Computed values

Crystal & Space group & Case & Theory & Electronic DOS in a window of about ±0.4 eV centered on the Fermi energy [states/eV per atom] \\
\hline
In4Ni2MgCa & Amm2 & Ba replacing Ca, 1/4 substitution & HISS & 0.276 \\
Al5PtMg & P4/mmm & neutral antisite Al on the Mg sublattice, 28-site supercell & DFT (PBEsol) & 0.348 \\